crystal	space group	system	theory	remark	result
Hg₅ZnTe₆	P3m1	Ag dopant on a Hg site (site 3 of 5), substituted fraction x = 1/15	r2SCAN+SOC	-	substitution energy 0.43 eV
Ti₄TaV₃C₄	R3m	Mg dopant on a Ti site (site 2 of 2), substituted fraction x = 1/8	AM05	doubtful: it includes the strain energy of another functional's geometry	substitution energy 1.94 eV
MgSc3Ru2	P4/mmm	Ni substituting for Ru, 1 in 8	r²SCAN	-	cell length a 3.230 Å; c-axis lattice parameter 10.82 Å; average bond length at the dopant site (8 nearest neighbors) 2.765 Å; relative change in mean atomic volume -0.366 %
K₄ThO₄	C2/m	neutral O interstitial, supercell size: 27 atoms	LDA	doubtful: the moment doesn't fit the electron count, so bands are partly filled on this k-mesh	total spin magnetic moment of the cell 0.568 μ_B; largest local spin magnetic moment μ_spin 0.506 μ_B